{"compound": "HfMo2SnS8", "space_group": "C2/m", "method": "PET-OMAD-S (machine-learned potential)", "compression modulus [GPa]": 38}